Simulation summary

clean m-HfO2(001), surface Hf atom (bonded to 5 O, and to C of the adsorbate; 0.8 Å below the adsorbate-free surface's top heavy atom) beside intact adsorbed SiMe4, coverage 0.95 per nm² by PBEsol ΔSCF on r²SCAN+rVV10 geometries (remark: its lab check passed, but had no case like this; the surface is metastable, as it has a lower form; its calibration, in a metal, may not carry over; less sure for a transition metal in a compound) → core-level Hf 4f7/2 binding energy (from the vacuum level of the adsorbate-free surface, calibrated to one measured line) 21.86 eV